First-principles data

Within PBEsol ΔSCF on HSE06 geometries, an Al atom (bonded to 5 O at 1.83 to 1.95 Å and 1 F at 2.10 Å; bonded to the added F; 2.3 Å into the amorphous Al2O3 from the interface) at a Ga dangling bond (backed by two As and one O) with added F (charge 0; at the interface) in a stack of Al2O3 on cation-terminated In0.5Ga0.5As(001) (remark: atoms' shifts narrowly missed their lab check; one small model of the interface; the alloy is an ordered stand-in; the frozen core made Al's shifts 12% off in test molecules) is found to have an Al 2p core-level shift (CLS) referenced to the same atom in the defect-free cell of 0.00 eV, an initial-state Al 2p binding energy shift relative to the same atom in the defect-free structure of -0.03 eV and a final-state (screening) contribution to the Al 2p binding energy shift relative to the same atom in the defect-free structure of 0.03 eV.
Within r2SCAN ΔSCF, Sn_Al in rhombohedral LaAlO3 (charge -1, atom: Al with 6 O at 1.79 to 1.94 Å, 3.7 Å from the defect) (remark: such values missed their lab check, which had only other elements) is found to have an Al 2p binding energy shift with respect to the pristine bulk of -0.40 eV, an initial-state Al 2p binding-energy shift with respect to the pristine crystal of -0.37 eV and a final-state term of the Al 2p CLS (referenced to the defect-free bulk) of -0.03 eV.
Al on Ti's site next to Ga on Ti's site in rutile TiO2 (P42/mnm) (charge -2, atom: Al with 6 O at 1.89 to 1.95 Å, part of the defect) was studied in HSE06 ΔSCF on r2SCAN geometries (remark: such values missed their lab check, which had only other elements), where its Al 2p binding energy minus that of aluminum substituting for titanium in charge state -1 equals -0.06 eV.
An Al atom (bonded to 5 O at 1.81 to 1.98 Å; 2.3 Å from the defect's centre; 2.2 Å into the amorphous Al2O3 from the interface at the Ga face (0001) of GaN) at an O vacancy (charge +2; 1.1 Å into the amorphous Al2O3 from the interface at the Ga face (0001) of GaN) in a stack of Al2O3 on GaN(0001) was studied in HSE06 ΔSCF (remark: atoms' shifts narrowly missed their lab check; one small model of the interface; the glass has partly ordered; includes a wider rearrangement of the stack; the frozen core made Al's shifts 12% off in test molecules), where its Al 2p binding energy shift relative to the average inside the defect-free amorphous Al2O3 equals 0.72 eV.
An Al atom (bonded to 1 H at 1.73 Å and 4 N at 1.93 to 1.97 Å; bonded to the added H; 4.0 Å into the Al0.25Ga0.75N from the interface at the N face (000-1) of Al0.25Ga0.75N) at interstitial H (charge -1; 4.5 Å into the Al0.25Ga0.75N from the interface at the N face (000-1) of Al0.25Ga0.75N) in a stack of SiO2 on the polar faces of Al0.25Ga0.75N was studied in r2SCAN ΔSCF on HSE06 geometries (remark: atoms' shifts narrowly missed their lab check; one small model of the interface; the frozen core made Al's shifts 12% off in test molecules), where its E_B(Al 2p) − ⟨E_B⟩(Al 2p inside defect-free Al0.25Ga0.75N) equals -0.67 eV.
Within PBEsol ΔSCF on r2SCAN geometries, C_i-Al_Si in 4H-SiC (4H polytype, charge -1, on the Si site with 4 C at 1.88 to 1.89 Å and the C site with 4 Si at 1.88 to 1.90 Å, atom: Al with 5 C at 1.95 to 2.12 Å, part of the defect) (remark: such values missed their lab check, which had only other elements) is found to have an Al 2p binding energy minus that of aluminum substituting for silicon in charge state -1 of 0.64 eV.
An Al atom (bonded to 5 O at 1.78 to 1.98 Å; 6.4 Å from the defect's centre; 2.1 Å into the amorphous Al2O3 from the interface) at interstitial H (charge -1; 2.3 Å into the amorphous HfO2 from the interface) in a stack of HfO2 on Al2O3 (both amorphous) was studied in r2SCAN ΔSCF on HSE06 geometries (remark: atoms' shifts narrowly missed their lab check; one small model of the interface; the frozen core made Al's shifts 12% off in test molecules), where its Al 2p core-level shift (CLS) referenced to the same atom in the defect-free cell equals -0.12 eV.
Within HSE06 ΔSCF on r2SCAN geometries, H_i-H_i in AlAs (charge 0, atom: Al with 4 As at 2.45 to 2.49 Å, 2.3 Å from the defect) (remark: such values missed their lab check, which had only other elements; one k-point can split like atoms by about 0.3 eV) is found to have an Al 2p binding energy shift with respect to the pristine bulk of 0.05 eV.
An Al atom (bonded to 3 O at 1.71 to 1.86 Å and 1 S at 2.23 Å; bonded to the added S; 2.1 Å into the amorphous Al2O3 from the interface) at S on O's site (charge 0; 1.0 Å into the amorphous Al2O3 from the interface) in a stack of single-layer MoS2 with an amorphous Al2O3 overlayer was studied in r2SCAN ΔSCF on HSE06+D3(BJ) geometries (remark: atoms' shifts narrowly missed their lab check; one small model of the interface; the frozen core made Al's shifts 12% off in test molecules), where its Al 2p binding energy shift relative to the average inside the defect-free amorphous Al2O3 equals -0.92 eV.
Within r2SCAN ΔSCF on HSE06 geometries, an Al atom (bonded to 5 O at 1.72 to 1.95 Å; 2.5 Å from the defect's centre; 3.3 Å into the amorphous Al2O3 from the interface) at an O vacancy with added S (charge +4; 5.3 Å into the amorphous Al2O3 from the interface) in a stack of amorphous Al2O3 on amorphous InGaZnO4 (remark: atoms' shifts narrowly missed their lab check; one small model of the interface; includes a wider rearrangement of the stack; atoms move off their sites; the frozen core made Al's shifts 12% off in test molecules) is found to have an Al 2p binding energy shift relative to the average inside the defect-free amorphous Al2O3 of 2.12 eV.
Within HSE06 ΔSCF, an Al atom (bonded to 3 O at 1.67 to 1.78 Å and 1 F at 1.76 Å; bonded to the added F; 1.2 Å into the amorphous Al2O3 from the interface) at an O vacancy with added 2 F (charge 0; 1.8 Å into the amorphous Al2O3 from the interface) in a stack of Al2O3 on SiO2 (both amorphous) (remark: atoms' shifts narrowly missed their lab check; one small model of the interface; includes a wider rearrangement of the stack; the frozen core made Al's shifts 12% off in test molecules) is found to have an Al 2p binding energy shift relative to the average inside the defect-free amorphous Al2O3 of 0.82 eV.
Al on Hf's site next to Nb on Hf's site in monoclinic HfO2 (P21/c) (charge 0, atom: Al with 6 O at 1.85 to 2.07 Å, part of the defect) was studied in r2SCAN ΔSCF (remark: such values missed their lab check, which had only other elements), where its Al 2p binding energy minus that of aluminum substituting for hafnium in charge state -1 equals 0.13 eV, its Al 2p BE shift due to initial-state effects, relative to the Al-on-Hf defect at q = -1 equals 0.14 eV and its final-state contribution to the Al 2p core-level shift relative to Al on the Hf site in charge state -1 equals -0.01 eV.
Ge_Al-C_Al in α-Al2O3 (R-3c) (charge 0, atom: Al with 6 O at 1.86 to 2.19 Å and 1 C at 2.10 Å, 2.1 Å from the defect) was studied in r2SCAN ΔSCF (remark: such values missed their lab check, which had only other elements), where its Al 2p binding energy shift with respect to the pristine bulk equals -0.16 eV, its initial-state Al 2p binding-energy shift with respect to the pristine crystal equals -0.01 eV and its final-state term of the Al 2p CLS (referenced to the defect-free bulk) equals -0.15 eV.
Within HSE06 ΔSCF on r2SCAN geometries, As_Ge-Al_Ge in argutite (GeO2) (charge 0, atom: Al with 6 O at 1.87 to 1.91 Å, part of the defect) (remark: such values missed their lab check, which had only other elements) is found to have an Al 2p binding energy minus that of aluminum substituting for germanium in charge state -1 of 0.49 eV.
An Al atom (bonded to 3 O at 1.73 to 1.88 Å and 1 Al at 2.81 Å; 1.5 Å from the defect's centre; 3.4 Å into the amorphous Al2O3 from the interface) at an O vacancy (charge 0; 4.3 Å into the amorphous Al2O3 from the interface) in a stack of Al2O3/Si(001) interface was studied in r2SCAN ΔSCF on HSE06 geometries (remark: atoms' shifts narrowly missed their lab check; one small model of the interface; the frozen core made Al's shifts 12% off in test molecules), where its Al 2p binding energy shift relative to the average inside the defect-free amorphous Al2O3 equals -1.49 eV.
Within r2SCAN ΔSCF, Al on Zn's site next to a vacancy of Zn in zinc-blende ZnSe (F-43m) (charge -1, atom: Al with 4 Se at 2.35 to 2.43 Å, part of the defect) (remark: such values missed their lab check, which had only other elements) is found to have an Al 2p binding energy minus that of aluminum substituting for zinc in charge state +1 of -0.80 eV, an Al 2p BE shift due to initial-state effects, relative to the Al-on-Zn defect at q = +1 of -0.81 eV and a final-state contribution to the Al 2p core-level shift relative to Al on the Zn site in charge state +1 of 0.01 eV.